With r2SCAN+rVV10//rev-vdW-DF2, we obtain for the surface reaction ZrF4* + AlCl3* → AlCl3F* + ZrF3* on Al-terminated D0_23-ZrAl3(110) (remark: this method puts whole depositions too far uphill) a reaction energy at infinite separation of the adsorbed species of 0.94 eV.
With r2SCAN+rVV10//rev-vdW-DF2, we obtain for dissociation of adsorbed AlCl2F into AlCl2* and F* on Al-terminated Ni2Al3(10-11) (remark: this method puts whole depositions too far uphill) a reaction energy at infinite separation of the adsorbed species of 0.46 eV.